Calculations on IrSn2 (Fm-3m) with HSE06 hybrid DFT yield an electronic DOS in a window of about ±0.2 eV centered on the Fermi energy of 0.362 states/eV per atom and an avg. Fermi velocity vF of 8.620 10⁵ m/s.
Calculations on Pd2AuAl (P4/mmm) with PBEsol+SOC yield an electronic DOS in a window of about ±0.2 eV centered on the Fermi energy of 0.312 states/eV per atom and an avg. Fermi velocity vF of 7.771 10⁵ m/s.
With DFT-LDA, we obtain for Cu3S2 (R32) (on the lattice of Pd3S2) an electronic DOS in a window of about ±0.2 eV centered on the Fermi energy of 1.036 states/eV per atom.
Calculations on Ag3CuIn2 (Pm) (+0.75% shear strain between [001] and [010]) with HSE06 hybrid DFT yield an electronic DOS in a window of about ±0.2 eV centered on the Fermi energy of 0.228 states/eV per atom, an E_strain of 0.128 meV per atom and a τ_shear of 0.267 GPa.
Calculations on Mn2RuAl3 (P4/mmm) with r2SCAN meta-GGA yield an electronic DOS in a window of about ±0.2 eV centered on the Fermi energy of 0.393 states/eV per atom, a spin polarization around the Fermi energy of -21.22 % and a max. atomic spin moment ms of 3.197 μ_B.
Calculations on CrLi8 (I4/mmm) (on the lattice of CrAu8) with HSE06 hybrid DFT yield an electronic DOS in a window of about ±0.2 eV centered on the Fermi energy of 0.265 states/eV per atom, a spin polarization around the Fermi energy of -14.06 % and a max. atomic spin moment ms of 4.452 μ_B.
Calculations on TaInO2 (R-3m) with PBEsol+SOC yield an electronic DOS in a window of about ±0.2 eV centered on the Fermi energy of 0.448 states/eV per atom.
Calculations on TaH (Cccm) with r2SCAN-L yield an electronic DOS in a window of about ±0.2 eV centered on the Fermi energy of 0.235 states/eV per atom and an avg. Fermi velocity vF of 6.419 10⁵ m/s.